Computed values

Cu1 O2 Sn1, ultrathin sheet, uniaxially strained by +1% along a shortest lattice vector by PBEsol (remark: doubtful) -> average DOS within approximately ±0.2 eV of the Fermi level 0.228 states/eV per atom, σ_2D (uniaxial, tensile positive) 0.648 N/m
C2 Mo1 Ta1 (P4/mmm), +2% strain along [110], no Poisson relaxation by AM05 -> average DOS within approximately ±0.2 eV of the Fermi level 0.454 states/eV per atom, elastic strain energy 9.479 meV per atom, σ (uniaxial, tension positive) 13.87 GPa
Bi1 In1 Ni2 (Pmn2_1) by PBE -> average DOS within approximately ±0.2 eV of the Fermi level 0.594 states/eV per atom
alabandite (MnS), -1.2% (001) biaxial strain by revPBE (remark: not the ground state) -> average DOS within approximately ±0.2 eV of the Fermi level 0.500 states/eV per atom, average Fermi velocity 5.530 10⁵ m/s, spin polarisation in the vicinity of the Fermi level -2.64 %, maximum site-projected spin moment 4.120 μ_B; vs measured: unstrained MnS (α, Fm-3m): ordered moment 5 μB (for Mn, low temperature, neutron diffraction)
Nb1 O4 V1 (Cmmm) by PBE -> average DOS within approximately ±0.2 eV of the Fermi level 0.550 states/eV per atom, spin polarisation in the vicinity of the Fermi level 82.42 %, maximum site-projected spin moment 1.490 μ_B
Ag1 Ga1 Se1 Te1 (P3m1), -0.8% uniaxial deformation along [0001] by PBE+D3(BJ) -> average DOS within approximately ±0.2 eV of the Fermi level 0.354 states/eV per atom, average Fermi velocity 6.294 10⁵ m/s
ordered Zr0.2Ti0.8N (R-3m), -0.8% (0001) biaxial strain by LDA -> average DOS within approximately ±0.2 eV of the Fermi level 0.391 states/eV per atom, elastic strain energy 2.164 meV per atom, mean in-plane stress (negative in compression) -4.465 GPa
C16 Zr2Ni by PBE -> average DOS within approximately ±0.2 eV of the Fermi level 1.083 states/eV per atom